SiC (silicon carbide) in P63mc, substitutional O on the Si site at the (4,1) stacking fault on the (0001) plane, 4H polytype, Zhdanov numbers counted towards the Si face, charge 0
functional: PBEsol on rescaled r²SCAN geometries (VASP)
remark: not checked against measurements
E_seg (site nearest the SF plane vs. bulk h site, negative = bound): 0.006 eV
segregation energy at the most stable site near the fault (relative to the bulk hexagonal site, negative if bound): -0.012 eV

Mg_Si in CoSi(100) (Co/Si-terminated, site depth 0.6 Å)
functional: BEEF-vdW on rescaled rev-vdW-DF2 geometries
remark: the same calculation in rev-vdW-DF2 missed its lab check on pure metals
E_segr from a like site at 4.4 Å depth to this site (negative if exothermic): -0.44 eV